Calculated properties

Task: estimate the rev-vdW-DF2 result for the band of the Hf-O stretch of OH bonded to Hf (one mode per cell) at the reacting site before the step Hf-O-H* + Ti(OMe)4 → Hf-O-Ti(OMe)3* + MeOH (earlier: HfCl4 binds at O-H and loses Cl as HCl, then H2O replaces the grafted group's Cl with OH, releasing HCl (three times)) on α-cristobalite SiO2(101) with 4.9 single silanols per nm² (1.6 nm² cell) (remark: such values missed their lab check in r2SCAN+rVV10; less sure, as it couples to atoms that were held).
Answer: ν̃_harm 685 1/cm